DFT (PBE) run on As2 Ga2 In1 Sb1 (space group P3m1), (11-20) slab, 4.3 Å film finished: mean nearest-neighbour (NN) spacing = 2.517 Å, film thickness measured between the outermost atomic centers = 2.886 Å, minimum atomic pair distance r_min = 2.445 Å
DFT (PBE) run on Cd1 Mg4 O5 (space group Immm), (010) slab, 4.4 Å film finished: mean nearest-neighbour (NN) spacing = 2.144 Å, film thickness measured between the outermost atomic centers = 2.748 Å, minimum atomic pair distance r_min = 2.103 Å
DFT (PBE) run on C1 N1 Ti3 W1 (space group Imm2), (010) slab, 8.6 Å film finished: mean nearest-neighbour (NN) spacing = 2.055 Å, film thickness measured between the outermost atomic centers = 6.688 Å, minimum atomic pair distance r_min = 2.005 Å
DFT (PBEsol) run on Mg2AsI (space group P3m1), (11-20) surface, 6.2 Å film finished: mean nearest-neighbour (NN) spacing = 2.630 Å, film thickness measured between the outermost atomic centers = 4.906 Å, minimum atomic pair distance r_min = 2.503 Å
DFT (PBE) run on Ca1 O1, (110) slab, 10.2 Å film finished: mean nearest-neighbour (NN) spacing = 2.290 Å, film thickness measured between the outermost atomic centers = 8.314 Å, minimum atomic pair distance r_min = 2.260 Å
PBE+D3(BJ) run on beta-GaSe (space group P63/mmc), sheet, 1 layer finished: mean nearest-neighbour (NN) spacing = 2.462 Å, thickness excluding van der Waals radii = 4.811 Å, lattice parameter a = 3.772 Å
DFT (PBE) run on Hf1 N5 Ti4 (space group Immm), (001) slab, 15.3 Å film finished: mean nearest-neighbour (NN) spacing = 2.086 Å, film thickness measured between the outermost atomic centers = 13.74 Å, minimum atomic pair distance r_min = 2.011 Å
DFT (PBEsol) run on In, thin film exposing the (001) face, about 11 Å thick, with Sn for the outermost In finished: mean nearest-neighbour (NN) spacing = 3.247 Å, thickness excluding van der Waals radii = 8.951 Å, first-neighbor distance from a substitutional site to the film's host atoms = 3.233 Å
DFT (PBE) run on Mg2 O1 S1 (space group P4/mmm), (110) slab, 4.9 Å film finished: mean nearest-neighbour (NN) spacing = 2.201 Å, film thickness measured between the outermost atomic centers = 3.248 Å, minimum atomic pair distance r_min = 1.962 Å
DFT (PBEsol) run on Cd1 Hg1 S1 Te1 (space group R3m), (11-20) slab, 8.7 Å film finished: mean nearest-neighbour (NN) spacing = 2.551 Å, film thickness measured between the outermost atomic centers = 7.481 Å, minimum atomic pair distance r_min = 2.469 Å
DFT (PBE) run on 4H-Ag (space group P63/mmc), (0001) surface, 16.9 Å film finished: mean nearest-neighbour (NN) spacing = 2.917 Å, film thickness measured between the outermost atomic centers = 14.46 Å, minimum atomic pair distance r_min = 2.917 Å
DFT (PBE) run on 9R-ZnS, (11-20) slab, 3.8 Å film finished: mean nearest-neighbour (NN) spacing = 2.265 Å, film thickness measured between the outermost atomic centers = 2.248 Å, minimum atomic pair distance r_min = 2.263 Å
DFT (PBEsol) run on B2 C1 Lu1 Ni2 (space group I4/mmm), (100) slab, 3.4 Å film finished: mean nearest-neighbour (NN) spacing = 1.794 Å, film thickness measured between the outermost atomic centers = 2.040 Å, minimum atomic pair distance r_min = 1.478 Å
DFT (PBEsol) run on Fe2AlB2 (space group Cmmm), (100) surface, 5.8 Å film finished: mean nearest-neighbour (NN) spacing = 1.972 Å, film thickness measured between the outermost atomic centers = 4.356 Å, minimum atomic pair distance r_min = 1.745 Å
DFT (PBEsol) run on NiPt (space group R-3m), (10-10) surface, 6.2 Å film finished: mean nearest-neighbour (NN) spacing = 2.501 Å, film thickness measured between the outermost atomic centers = 5.216 Å, minimum atomic pair distance r_min = 2.422 Å
DFT (PBEsol) run on Mo3 Te8 W1, freestanding sheet finished: mean nearest-neighbour (NN) spacing = 2.729 Å, thickness excluding van der Waals radii = 4.163 Å, lattice parameter a = 6.842 Å, unit-cell edge length b = 12.54 Å, average bond length from Mo to its 8 closest atoms = 2.773 Å, average bond length from W to its 8 closest atoms = 2.774 Å